- Zr6RuRh in I4/mmm: BLYP density of states N(E) averaged over approximately EF ± 0.2 eV 1.119 states/eV per atom
- ordered Al0.5Ga0.5PTe2Se2 in P1, -0.5% uniaxial strain parallel to [100]: DFT (r2SCAN) calculated band gap Eg 0.9 eV
- BaGaBO4 in Pnma: TASK CBM effective mass 0.49 mₑ
- ZrTi2PdNi3P4 in Pm, -1.5% biaxial strain in the (001) plane: DFT (r2SCAN) density of states N(E) averaged over approximately EF ± 0.4 eV 0.393 states/eV per atom, energy relative to the unstrained structure 6.090 meV per atom, mean biaxial stress (tension positive) -4.473 GPa
- BiVCl6 in R-3, +2% uniaxial strain along [0001]: DFT-PBEsol total magnetic moment per atom 0.2 μB/atom
- silver pyrosilicate (Ag6Si2O7) in P2/c, +3% uniaxial strain parallel to [010]: hybrid DFT (HSE06) calculated band gap Eg 1.4 eV
- ordered In0.4Al0.6P0.2As0.8 in Imm2, biaxial ε∥ = +3%, (001) plane: hybrid DFT (HSE06) calculated minimum direct band gap 1.767 eV
- TiNb2TaC4 in P2/m: PET-OMat-S (machine-learned potential) GH 170.4 GPa, E_Hill 426.2 GPa, Poisson's ratio (Hill) 0.251, speed of sound (longitudinal, polycrystalline) 7.691 km/s, aggregate shear-wave velocity VS 4.436 km/s, θD from elastic constants 657.5 K